Q: What does PBEsol give for Mg at the Σ11 (113)[1-10] symmetric tilt grain boundary in fcc Rh (one solute atom per 0.84 nm²) (remark: the same calculation in r2SCAN missed its lab check)?
A: The segregation energy at the preferred site with respect to the substitutional position in bulk Rh (negative = exothermic) is -0.23 eV.